Simulation summary

Crystal, Space group, System, Method, Remark, Result
TaSiC2, No. 156, "In at the Ta position (In_Ta) (site 2 of 4), doped with 25% indium", optB88-vdW, -, electronic DOS in a window of about ±0.4 eV centered on the Fermi energy 0.251 states/eV per atom
Si4CGe3, R3m, "neutral Ge-on-Si antisite (site 3 of 4), 32-atom cell", DFT-PBEsol, -, electronic DOS in a window of about ±0.4 eV centered on the Fermi energy 0.115 states/eV per atom
Ta2W2GeSi7, No. 8, -, DFT-PBEsol, -, electronic DOS in a window of about ±0.4 eV centered on the Fermi energy 0.236 states/eV per atom
NiAs-type CrSb (11-20), -, 8.0 Å thick film, DFT-PBEsol, -, electronic DOS in a window of about ±0.4 eV centered on the Fermi energy 0.634 states/eV per atom; spin polarization ratio near the Fermi energy 41.71 %; maximum spin magnetic moment on a single atom 3.291 Bohr magnetons
Ti2AlC MAX phase, No. 194, -, DFT-PBE, -, electronic DOS in a window of about ±0.4 eV centered on the Fermi energy 0.402 states/eV per atom
MnCuSb, No. 216, "Sn at the Sb position (Sn_Sb), site fraction 1/8", DFT (r2SCAN), not the ground state, electronic DOS in a window of about ±0.4 eV centered on the Fermi energy 0.295 states/eV per atom; spin polarization ratio near the Fermi energy 4.53 %; net spin magnetisation per cell 37.23 Bohr magnetons; maximum spin magnetic moment on a single atom 4.242 Bohr magnetons
MoSeTe, No. 6, -, DFT-PBE, -, electronic DOS in a window of about ±0.4 eV centered on the Fermi energy 0.353 states/eV per atom
TaTiW2, No. 10, "Bi at the W position (Bi_W), doped with 25% bismuth", DFT-PBEsol, -, electronic DOS in a window of about ±0.4 eV centered on the Fermi energy 0.791 states/eV per atom
Ni3Al5, No. 12, "Fe at the Ni position (Fe_Ni) (site 2 of 2), doped with 16.7% iron", DFT (r2SCAN), -, electronic DOS in a window of about ±0.4 eV centered on the Fermi energy 0.387 states/eV per atom; spin polarization ratio near the Fermi energy -9.24 %; net spin magnetisation per cell 2.216 Bohr magnetons; maximum spin magnetic moment on a single atom 2.282 Bohr magnetons
In7Mo, No. 229, -, DFT-PBE, not the ground state, electronic DOS in a window of about ±0.4 eV centered on the Fermi energy 0.586 states/eV per atom; spin polarization ratio near the Fermi energy -9.92 %; polycrystalline shear modulus in the Voigt-Reuss-Hill approximation 9.49 GPa; isotropic Young's modulus in the Voigt–Reuss–Hill (VRH) scheme 26.69 GPa; C11 51.30 GPa; C12 45.89 GPa
RhO2, P42/mnm, "In substituting for Rh, 1 in 8", DFT (r2SCAN), -, electronic DOS in a window of about ±0.4 eV centered on the Fermi energy 0.567 states/eV per atom
Ag5HgSn2, No. 6, "Pb at the Ag position (Pb_Ag) (site 5 of 5), doped with 10% lead", DFT (r2SCAN), -, electronic DOS in a window of about ±0.4 eV centered on the Fermi energy 0.322 states/eV per atom
Hf2WTi2C5, No. 160, -, revPBE, -, electronic DOS in a window of about ±0.4 eV centered on the Fermi energy 0.241 states/eV per atom
W2Ta2S3Te4Se, No. 156, -, rVV10, -, electronic DOS in a window of about ±0.4 eV centered on the Fermi energy 0.503 states/eV per atom; ΔE_mix vs. P3m1 W2Ta2S3Se5 and P3m1 W2Ta2S3Te5 12.09 meV per atom
TaNb2N3, No. 31, -, DFT (r2SCAN), -, electronic DOS in a window of about ±0.4 eV centered on the Fermi energy 0.079 states/eV per atom
fluorite-type PtAl2, -, "neutral Pt vacancy (V_Pt), supercell of 48 atoms", DFT-PBEsol, -, electronic DOS in a window of about ±0.4 eV centered on the Fermi energy 0.375 states/eV per atom
CdFeO2, I4122, -, DFT (r2SCAN), -, electronic DOS in a window of about ±0.4 eV centered on the Fermi energy 0.085 states/eV per atom; spin polarization ratio near the Fermi energy 51.75 %; maximum spin magnetic moment on a single atom 3.394 Bohr magnetons
MnP-type PtGe, Pnma, "(010) surface, 5.6 Å film", DFT-PBE, -, electronic DOS in a window of about ±0.4 eV centered on the Fermi energy 0.470 states/eV per atom
NbWS4, P-6m2, "Cl substituting for S (next to 3 W), under +3% of biaxial strain in the (0001) plane, 25% Cl", PBE+D3(BJ), -, electronic DOS in a window of about ±0.4 eV centered on the Fermi energy 0.727 states/eV per atom
BeNi, No. 123, "neutral Be on the Ni site (Be_Ni), (001)-oriented, in-plane biaxial strain of -0.8%, supercell size 32 atoms", DFT-PBEsol, -, electronic DOS in a window of about ±0.4 eV centered on the Fermi energy 0.399 states/eV per atom
Ag3In4, No. 38, "Cd at the In position (Cd_In) (11-fold site), doped with 25% cadmium", AM05, -, electronic DOS in a window of about ±0.4 eV centered on the Fermi energy 0.320 states/eV per atom
Hf2S, No. 194, "Cl at the S position (Cl_S), site fraction 1/8", optB88-vdW, doubtful, electronic DOS in a window of about ±0.4 eV centered on the Fermi energy 0.505 states/eV per atom
TaNbC2, No. 187, "Sb at the Nb position (Sb_Nb), site fraction 1/9", DFT (LDA), -, electronic DOS in a window of about ±0.4 eV centered on the Fermi energy 0.574 states/eV per atom
HfZrSe2Te2, No. 156, "As at the Se position (As_Se) (next to 3 Hf), site fraction 1/8", PBE+D3(BJ), -, electronic DOS in a window of about ±0.4 eV centered on the Fermi energy 0.258 states/eV per atom
delta2-MoN (10-10), -, 10.0 Å thick film, DFT (LDA), -, electronic DOS in a window of about ±0.4 eV centered on the Fermi energy 0.757 states/eV per atom
Fe2CoNiB4, No. 6, "Al at the B position (Al_B) (next to 2 B, 2 Co, 3 Fe and 2 Ni), doped with 25% aluminum", DFT (LDA), -, electronic DOS in a window of about ±0.4 eV centered on the Fermi energy 0.674 states/eV per atom; spin polarization ratio near the Fermi energy -5.57 %; net spin magnetisation per cell 0.595 Bohr magnetons; maximum spin magnetic moment on a single atom 0.609 Bohr magnetons
SnSiGe2, No. 160, "Sb at the Sn position (Sb_Sn), site fraction 1/7", AM05, -, electronic DOS in a window of about ±0.4 eV centered on the Fermi energy 0.156 states/eV per atom
Ti2CN, Pmmn, "Pb substituting for Ti (next to 2 C and 4 N), 12.5% Pb", AM05, -, electronic DOS in a window of about ±0.4 eV centered on the Fermi energy 0.361 states/eV per atom
kotulskite (PdTe), No. 194, "In at the Pd position (In_Pd), site fraction 1/16", DFT (r2SCAN), -, electronic DOS in a window of about ±0.4 eV centered on the Fermi energy 0.512 states/eV per atom
ZrTiSi2Ge2, No. 3, "W at the Zr position (W_Zr) (next to 6 Ge and 4 Si), site fraction 1/4", DFT-PBEsol, -, electronic DOS in a window of about ±0.4 eV centered on the Fermi energy 0.301 states/eV per atom
WTi3Si4, No. 25, "Mn at the Ti position (Mn_Ti) (site 1 of 3), site fraction 1/12", r2SCAN+rVV10, -, electronic DOS in a window of about ±0.4 eV centered on the Fermi energy 0.518 states/eV per atom
Ti6MoWC2N2, C2, -, DFT (r2SCAN), -, electronic DOS in a window of about ±0.4 eV centered on the Fermi energy 0.464 states/eV per atom; ΔE_mix vs. Imm2 Ti3WCN and Imm2 Ti3MoCN -0.434 meV per atom